Computed values

| Formula | Space group | experimental value | Functional | Result |
|---|---|---|---|---|
| YRh4Bi | F-43m | - | r2SCAN meta-GGA | average QTAIM atomic volume of Y 14.1 Å^3; average QTAIM atomic volume of Rh 17.4 Å^3; average QTAIM atomic volume of Bi 21.7 Å^3 |
| CaCu6Sb4 | P-6 | - | r2SCAN meta-GGA | 3d orbital population per Cu atom (occupied states) 9.8; centroid of the occupied Cu 3d PDOS (E_F = 0) -3.44 eV; 5s orbital population per Sb atom (occupied states) 1.8; centroid of the occupied Sb 5s PDOS (E_F = 0) -9.76 eV; 5p orbital population per Sb atom (occupied states) 3.9; centroid of the occupied Sb 5p PDOS (E_F = 0) -3.71 eV |
| Pt6GaBi | P4/mmm | - | r2SCAN meta-GGA | volume per atom 16.3 Å^3/atom |
| Rb3LaSm2Te6 | C2/m | - | r²SCAN+rVV10 | m_h* (∥ b) 0.45 m0; m_h* along a 0.45 m0; m_h* (⊥ ab plane) 2.5 m0 |
| MgMn2Au8 | C2/m | - | r2SCAN meta-GGA | Mn-projected spin moment magnitude from a calculation with spin-orbit coupling 4.25 μ_B |
| Zr2Rh5InB2 | P4/mbm | - | r2SCAN meta-GGA | 4d orbital population per Zr atom (occupied states) 2.8; centroid of the occupied Zr 4d PDOS (E_F = 0) -3.35 eV; 4d orbital population per Rh atom (occupied states) 8.2; centroid of the occupied Rh 4d PDOS (E_F = 0) -3.53 eV; 5s orbital population per In atom (occupied states) 1.0; centroid of the occupied In 5s PDOS (E_F = 0) -7.13 eV |
| Ba2Pd6Bi | C2/m | - | r2SCAN meta-GGA | unscreened intraband plasma energy 3.43 eV; lowest principal unscreened plasma frequency 2.81 eV; plasmonic quality factor −ε_1/ε_2 at 633 nm 0.10; fraction of incident sunlight absorbed by an opaque specimen 47 %; VLT (10 nm film) 37 %; spectral extent of optical hyperbolicity 0.00 eV |
| Cd3PCl3 | Pnma | Cd3PCl3 (trigonal, P-3): density 4.4 g/cm³ (powder, measured density) | r²SCAN+rVV10 | E above hull 6 meV atom⁻¹; E_coh per atom 2.61 eV per atom; calculated density 4.38 g/cm³ |
| LaZnSi | Pmmm | - | r2SCAN meta-GGA | imaginary part of the interband dielectric function at 3 eV 14; imaginary part of the interband dielectric function at 5 eV 8.1 |
| SiS2 | P2_1/c | - | r²SCAN+rVV10 | computed VBM–CBM gap 3.44 eV |
| La2Ir3AgGe4 | P-4m2 | - | r2SCAN meta-GGA | La 5d projected DOS at the Fermi level (states/eV per La atom) 0.59; La 4f projected DOS at the Fermi level (states/eV per La atom) 0.068; Ir 5d projected DOS at the Fermi level (states/eV per Ir atom) 0.48; Ag 4d projected DOS at the Fermi level (states/eV per Ag atom) 0.083; Ge 4s projected DOS at the Fermi level (states/eV per Ge atom) 0.021; Ge 4p projected DOS at the Fermi level (states/eV per Ge atom) 0.36 |
| Nb2AsS10 | P21212 | - | r²SCAN+rVV10 | electron effective mass along the a axis 0.78 m0; m_e* along c 0.99 m0; effective mass of electrons along the crystallographic b axis 1.9 m0 |
| Sc5Ni | C2/m | - | r2SCAN meta-GGA | elastic constant C11 123 GPa; elastic constant C12 38.9 GPa; elastic constant C13 31.7 GPa; elastic constant C22 131 GPa; elastic constant C23 43.6 GPa; elastic constant C33 97.8 GPa |
| Ni2BiTe | Pbcm | - | r2SCAN meta-GGA | wavelength of the reflectance dip 480 nm; R_min at the reflectivity dip 47 % |
| Hf3In4 | P4/mbm | - | r2SCAN meta-GGA | mean imaginary dielectric constant ε₂ due to interband transitions at wavelengths of 800 to 2500 nm 44 |
| BaCuF5 | Immm | - | r2SCAN meta-GGA | main component V_zz of the EFG tensor at Ba -12.4 ×10²¹ V/m²; η_Q(Ba) 0.37; abs(C_Q) for Ba 70.6 MHz; highest zero-field quadrupole resonance frequency of the Ba nuclei 36.1 MHz; main component V_zz of the EFG tensor at Cu -30.1 ×10²¹ V/m²; η_Q(Cu) 0.03 |